single Bi atom adsorbed at the B step edge (triangular microfacet) of Ru(0001)
functional: PBEsol
distance to the nearest Ru atom (at the step's foot): 2.83 Å
Bader charge (at the step's foot): 0.22 e
magnitude of its Hirshfeld spin moment (at the step's foot): 0.00 μB